Computed values

Within r2SCAN meta-GGA, triclinic Li2CuMoWO8 (P1, #1) is found to have a net magnetic moment μ of 0.1 μ_B/atom.